Computed values

compound	space group	system	functional	remark	result
lead indium fluoride PbInF7	P-1, #2	(001) surface plane	r2SCAN+rVV10	-	electron affinity χ from a semilocal functional 7.97 eV; ionisation potential from a semi-local functional 10.51 eV
Cs-Y-Au compound CsYAu4	P6/mmm, #191	-	DFT-r2SCAN	-	net magnetization 0.00 μ_B/atom
Th-Sn compound Th10Sn7	P-31m, #162	-	DFT-PBE	-	formation energy from the elements -0.53 eV atom⁻¹
KTa(BO3)2	R-3, #148	-	r2SCAN+rVV10	-	net magnetization 0.00 μ_B/atom
MnBrCl	P2/m, #10	-	r2SCAN+rVV10	-	net magnetization 0.00 μ_B/atom
sodium magnesium arsenide NaMgAs	P4/nmm, #129	(001) surface plane	HSE06, with the vacuum from r2SCAN+rVV10	-	IP_HSE06 3.26 eV; depth of the HSE06 conduction band minimum below the vacuum level 1.43 eV
Zn4SiTe6	P-421m, #113	-	DFT-HSE06	-	calculated direct band gap 1.98 eV
BaAg2SiSe4	I-42m	-	DFT-r2SCAN	-	net magnetization 0.00 μ_B/atom
Si: the Si(001) surface with 2 Cl and 2 H added, structure d052fe	-	-	our DFT code (PBEsol)	-	E − E_start -1.53 eV
crystal of SnO grown under hydrogen at 10^−3 bar, anion share 1 and a temperature of 700 °C, with indium doping of 10^20.1 per cm³	-	-	our DFT code (r2SCAN)	hydrogen from H2 or its compound with the anion, whichever gives it the lower chemical potential	log10 hole carrier concentration (cm-3) 19.89; EA − EV 0.0867 eV; supersaturation of the dopant 0.105 eV
Al3GaAs3P region 1.4 µm thick with a doping level of 1 × 10¹⁵ cm⁻³	-	-	band-to-band tunnelling in the simulated diode, from HSE06-matched PBE bands	an upper limit	log10(J_tunnel) at VBR -20 A/cm²
Sr–O pair in GaN	-	-	HSE06 with charge correction, and PBE+U band edges corrected to HSE06	-	energy of the defect level above the VB edge 0.6244 eV
Si(111) with mixed Br/N/OH termination (1/3 ML each) under +2.5% strain	-	-	our DFT code (LDA)	-	ΔE of the grafting reaction 0.347 eV per site; ionisation potential Ip 5.12 eV; electron affinity (EA) 4.81 eV
crystal of GaAs grown at anion share 0.67 and a temperature of 1000 °C, with beryllium doping of 10^20.5 per cm³	-	-	VASP (PBEsol with hybrid band edges)	in holes, at the solubility limit	common logarithm of the doping limit per cubic centimetre 20.36
Y-Pd compound YPd	Pm-3m, #221	(110) surface plane	DFT-PBE	-	specific surface energy 1.00 J m-2
NV⁻ in 3C-SiC with side Ge at (−2, −2, 0)% strain, 2.24% ¹³C and 2% ²⁹Si	-	-	r2SCAN hyperfine tensors	-	average number of nuclear-spin memories per center 0.534